GGA-PBEsol run on Ti-Au-In compound Ti5AuIn4 (space group P4/mmm), (101) face, 11.7 Å slab finished: DOS within ~0.2 eV of E_F = 1.004 states/eV per atom
GGA-PBEsol run on Ni2ZrGe2 (nickel zirconium germanide) (space group I4/mmm), (100) face, 7.6 Å slab finished: DOS within ~0.2 eV of E_F = 0.966 states/eV per atom
HSE06 hybrid DFT run on Y8AsP3Te4 (space group R-3m), Sc substituting for Y (Sc_Y) (next to 1 As, 2 P and 3 Te), sublattice concentration 1/16 finished: substitution energy = 0.58 eV
GGA-PBEsol run on Au-Al compound Au4Al (space group Cmmm), (010) face, 9.7 Å slab finished: work function = 5.12 eV